First-principles data

Ga2S3 (Imm2), (100) surface, 3.6 Å film
functional: DFT (LDA)
electron affinity (EA): 3.79 eV

4H-tin disulfide, 2D sheet, layer count 1
functional: PBE+D3
electron affinity (EA): 5.18 eV
experiment: SnS2 (P-3m1): electron affinity = 4.16 eV (single crystal, 300 K, slight surface contamination, possible band bending, XPS and IPES)

CaMgH4 (#11), (1 0 0) surface plane, 11.5 Å thin film
functional: DFT-PBE
electron affinity (EA): 3.20 eV

YInSSe2 (#160), 2D sheet, layer count 1
functional: PBE+D3(BJ)
remark: doubtful
electron affinity (EA): 5.28 eV

titanium dioxide, (100)-oriented slab, around 9 angstroms thick, outermost oxygen swapped out for sulfur
functional: RPBE
electron affinity (EA): 5.97 eV

InGa2PAs2 (#44), (1 0 0) surface plane, 4.0 Å thin film
functional: DFT-PBEsol
electron affinity (EA): 3.83 eV

scandium oxide (#164), (0001) surface plane, 16.6 Å thin film
functional: PW91
electron affinity (EA): 3.23 eV

InAl4Sb5 (#44), (1 0 0) surface plane, 4.5 Å thin film
functional: DFT-PBE
electron affinity (EA): 3.68 eV

CdScInO4 (#160), (11-20) surface plane, 8.7 Å thin film
functional: HSE06+D3(BJ)
electron affinity (EA): 3.54 eV

CdZnCl4, sheet
functional: DFT-PBE
electron affinity (EA): 3.88 eV

Ga2AlN3 (#156), (11-20) surface plane, 9.5 Å thin film
functional: WC
electron affinity (EA): 3.87 eV

β-gallium nitride, (1 1 0) surface plane, 11.1 Å thin film
functional: DFT (LDA)
electron affinity (EA): 4.32 eV
experiment: GaN (P63mc): electron affinity = 4 eV

magnesium metasilicate perovskite, (1 0 0) surface plane, 7.4 Å thin film
functional: DFT-PBEsol
electron affinity (EA): 3.10 eV

beta-vanadium pentoxide, 2D sheet, 2 ML
functional: r2SCAN+rVV10
electron affinity (EA): 7.41 eV
experiment: V2O5 (Pmmn): electron affinity = 6.46 eV

3R-tungsten disulfide, 2D sheet, 2 ML
functional: PBE0@PBE
remark: doubtful
electron affinity (EA): 3.22 eV

RbO (Immm), (010) surface, 11.9 Å film
functional: HSE06@PBE
electron affinity (EA): 1.23 eV

aluminum chloride (#12), 2D sheet, 3 ML
functional: TPSS
electron affinity (EA): 2.30 eV

monoclinic hafnium oxide, (0 0 1) surface plane, 7.8 Å thin film
functional: DFT-PBE
electron affinity (EA): 3.12 eV
experiment: HfO2 (phase not stated): electron affinity = 2.7 eV

VGe2Sb (R3m), (11-20) surface, 3.6 Å film
functional: DFT-PBE
electron affinity (EA): 4.39 eV

zirconium silicate (#216), (1 1 0) surface plane, 11.7 Å thin film
functional: PW91
electron affinity (EA): 4.53 eV

Ag4WO4 (#139), (0 0 1) surface plane, 9.7 Å thin film
functional: revTPSS
electron affinity (EA): 3.76 eV

Pb2SeTe (#2), (0 0 1) surface plane, 21.8 Å thin film
functional: DFT (LDA)
electron affinity (EA): 3.70 eV

CsTlClI (#99), (1 1 0) surface plane, 3.4 Å thin film
functional: DFT (r2SCAN)
electron affinity (EA): 1.84 eV

BiAsSeTe2 (#160), 2D sheet, 2 ML
functional: PBE+D3(BJ)
remark: doubtful
electron affinity (EA): 4.41 eV